DFT results

formula  symmetry  case  theory  net spin moment of the cell [μB]  largest spin moment on one atom [μB]
TlInP2S7  C2, no. 5  Ge on the P site (GeP), 25% Ge substitution  DFT (PBEsol)  1  0.249